wolfram (Im-3m), interstitial C
functional: RPBE
remark: not checked against measurements
formation energy relative to the most stable C site: 0.00 eV

vacancy on an inner site of N in free-standing monolayer MoSi2N4
functional: HSE06 hybrid DFT
remark: such values missed their lab check
ε(0/+) − E_v: 0.85 eV
E_c − ε(0/+): 1.44 eV
vacuum-aligned ε(+1/0): -4.95 eV
ε(-/0) − E_v: 1.65 eV
E_c − ε(-/0): 0.63 eV
vacuum-aligned ε(0/-1): -4.14 eV

LaCoGe3 (I4mm), geometry optimized at the r²SCAN level
functional: r2SCAN meta-GGA
ρ₀λ product along a (constant mean free path approximation): 23.0 ×10⁻¹⁶ Ω m²
(ρ₀λ)_c, constant mean free path: 17.6 ×10⁻¹⁶ Ω m²
resistivity scaling figure of merit ρλ (constant-λ approximation, from orientation-averaged σ): 20.9 ×10⁻¹⁶ Ω m²

aqueous [Sn(C2H3N3)(OH)(H2O)2]⁺, seesaw, singlet, ligand bound by 1 ring N, protonated at ring N; ligand, in any protonation state: 1,2,4-triazole
functional: B3LYP-D4/C-PCM with 12 explicit outer waters
d_av(Sn–N_ring): 2.304 Å
mean Sn–O(hydroxido) bond length: 2.093 Å
average Sn–OH₂ bond length: 2.538 Å
number of solute–outer water hydrogen bonds with the solute as donor: 6
number of H-bonds accepted by the solute from the outer waters: 4